ordered Mg₀.₅Cd₀.₂₅Zn₀.₂₅S (space group I4̄2m, no. 121), (101) surface, terminated by half a layer of S over Mg, from the bulk band edges by hybrid DFT (HSE06) → ionization energy 7.1 eV